Formula  System  Functional  Remark  E_a,app (from the gas-phase reactant) [eV]
the reaction Ti(N(CH3)2)2Cl2* → Ti(N(CH3)2)2Cl* + Cl* on Si-terminated C54-TiSi2(111) precovered with 8.8 Cl per nm²  1.36 nm² cell  rev-vdW-DF2  this method missed its lab check on clean surfaces' barriers; the barrier may be too high, as the path starts above the reactants' lowest state; the saddle has no imaginary mode on a rigid slab; the surface itself rearranges; counts from the reactant's rearranged layer; the top may be too high, as its layer is in a higher form than the reactant's; the search may have missed a lower arrangement of the layer; may include a further rebuilding of the surface  1.22
the reaction CH3CH2I* → CH3CHI* + H* on Rh(111) precovered with 6.0 Cl per nm²  1.01 nm² cell  rev-vdW-DF2  this method missed its lab check on clean surfaces' barriers; any barrier to entering the layer is left out  -0.05